DFT results

α-GaN, nearest-neighbor $\mathrm{H_{i}}$–$\mathrm{Sc_{Ga}}$ pair, charge +1, Cs symmetry, local vibrational mode: the highest of 5, mainly a stretch of N-H by r2SCAN => anharmonic fundamental wavenumber without mode coupling 3177 1/cm, first-overtone band position including anharmonicity 6185 1/cm, anharmonic fundamental frequency with H replaced by D 2353 1/cm, anharmonic H/D frequency ratio 1.350, percentage change in wavenumber from harmonic to anharmonic -4.9 %
α-quartz SiO$_2$, nearest-neighbor $\mathrm{H_{i}}$–$\mathrm{C_{O}}$ pair, charge +1, C1 symmetry, local vibrational mode: the only one, mainly a stretch of C-H by r2SCAN => anharmonic fundamental wavenumber without mode coupling 3001 1/cm, first-overtone band position including anharmonicity 5886 1/cm, anharmonic fundamental frequency with H replaced by D 2225 1/cm, anharmonic H/D frequency ratio 1.349, percentage change in wavenumber from harmonic to anharmonic -3.7 %
α-Al$_2$O$_3$, nearest-neighbor $\mathrm{H_{i}}$–$\mathrm{C_{O}}$ pair, charge 0, C1 symmetry, local vibrational mode: the highest of 2, mainly a stretch of C-H by r2SCAN => anharmonic fundamental wavenumber without mode coupling 3038 1/cm, first-overtone band position including anharmonicity 5963 1/cm, anharmonic fundamental frequency with H replaced by D 2248 1/cm, anharmonic H/D frequency ratio 1.352, percentage change in wavenumber from harmonic to anharmonic -3.6 %
diamond cubic Si in Fd-3m, no. 227, nearest-neighbor $\mathrm{H_{i}}$–$\mathrm{C_{i}}$ pair, charge -1, C1 symmetry, local vibrational mode: the highest of 6, mainly a stretch of C-H by r2SCAN => anharmonic fundamental wavenumber without mode coupling 2777 1/cm, first-overtone band position including anharmonicity 5395 1/cm, anharmonic fundamental frequency with H replaced by D 2066 1/cm, anharmonic H/D frequency ratio 1.344, percentage change in wavenumber from harmonic to anharmonic -5.1 %
zinc-blende GaP, nearest-neighbor $\mathrm{H_{i}}$–$\mathrm{Zn_{Ga}}$ pair, charge 0, C3v symmetry, local vibrational mode: the highest of 4, mainly a stretch of P-H by r2SCAN (remark: the neighbours' giving way would lower it by roughly 1%) => anharmonic fundamental wavenumber without mode coupling 2396 1/cm, first-overtone band position including anharmonicity 4762 1/cm, anharmonic fundamental frequency with H replaced by D 1724 1/cm, anharmonic H/D frequency ratio 1.389, percentage change in wavenumber from harmonic to anharmonic -2.1 %
zinc-blende ZnS in F-43m, Na on Zn's site next to interstitial H, charge 0, C3v symmetry, local vibrational mode: the highest of 8, mainly a stretch of S-H by r2SCAN => anharmonic fundamental wavenumber without mode coupling 2509 1/cm, first-overtone band position including anharmonicity 4903 1/cm, anharmonic fundamental frequency with H replaced by D 1824 1/cm, anharmonic H/D frequency ratio 1.375, percentage change in wavenumber from harmonic to anharmonic -4.4 %
zincite (ZnO), $\mathrm{H_{i}}$ center, charge +1, C3v symmetry, local vibrational mode: the highest of 3, mainly a stretch of O-H by r2SCAN => anharmonic fundamental wavenumber without mode coupling 3514 1/cm, first-overtone band position including anharmonicity 6843 1/cm, anharmonic fundamental frequency with H replaced by D 2592 1/cm, anharmonic H/D frequency ratio 1.356, percentage change in wavenumber from harmonic to anharmonic -4.9 %
rutile TiO2 in P42/mnm, interstitial H next to interstitial H, charge +2, C1 symmetry, local vibrational mode: the highest of 4, mainly a stretch of O-H by r2SCAN (remark: the perfect host has unstable modes in r2SCAN; the neighbours' giving way would lower it by roughly 1%) => anharmonic fundamental wavenumber without mode coupling 3301 1/cm, first-overtone band position including anharmonicity 6369 1/cm, anharmonic fundamental frequency with H replaced by D 2446 1/cm, anharmonic H/D frequency ratio 1.350, percentage change in wavenumber from harmonic to anharmonic -6.0 %
cassiterite (SnO$_2$), nearest-neighbor $\mathrm{H_{i}}$–$\mathrm{In_{Sn}}$ pair, charge 0, C1 symmetry, local vibrational mode: the highest of 3, mainly a stretch of O-H by r2SCAN (remark: the neighbours' giving way would lower it by roughly 2%) => anharmonic fundamental wavenumber without mode coupling 3202 1/cm, first-overtone band position including anharmonicity 6158 1/cm, anharmonic fundamental frequency with H replaced by D 2377 1/cm, anharmonic H/D frequency ratio 1.347, percentage change in wavenumber from harmonic to anharmonic -6.5 %
monoclinic HfO$_2$ in P2$_1$/c, no. 14, nearest-neighbor $\mathrm{H_{i}}$–$\mathrm{Y_{Hf}}$ pair, charge 0, C1 symmetry, local vibrational mode: the highest of 2, mainly a stretch of O-H by r2SCAN (remark: the neighbours' giving way would lower it by roughly 2%) => anharmonic fundamental wavenumber without mode coupling 3328 1/cm, first-overtone band position including anharmonicity 6455 1/cm, anharmonic fundamental frequency with H replaced by D 2458 1/cm, anharmonic H/D frequency ratio 1.354, percentage change in wavenumber from harmonic to anharmonic -5.5 %
Hf1 O4 Zr1 in Pc, no. 7, nearest-neighbor $\mathrm{H_{i}}$–$\mathrm{Sr_{Hf}}$ pair, polar orthorhombic phase, Hf and Zr in alternate (001) planes, charge -1, C1 symmetry, local vibrational mode: the highest of 2, mainly a stretch of O-H by r2SCAN => anharmonic fundamental wavenumber without mode coupling 3432 1/cm, first-overtone band position including anharmonicity 6676 1/cm, anharmonic fundamental frequency with H replaced by D 2532 1/cm, anharmonic H/D frequency ratio 1.356, percentage change in wavenumber from harmonic to anharmonic -5.0 %